Ag3AlGa2O6 in C2/m (-1% uniaxial strain along [001]) was studied in HSE06, where its computed lowest direct bandgap equals 2.510 eV.
alpha-Bi2O5Se in Aem2 (+1.6% strain applied along the [001] axis) was studied in PBEsol+D3(BJ), where its computed lowest direct bandgap equals 2.976 eV.